GeO$_2$, (0001)-oriented film, approximately 10 Å thick by DFT-LDA => ionization potential (IP) 8.46 eV
NbS$_2$Br$_2$ (space group P-1), ultrathin sheet, 1 layer thick by rev-vdW-DF2 => ionization potential (IP) 5.77 eV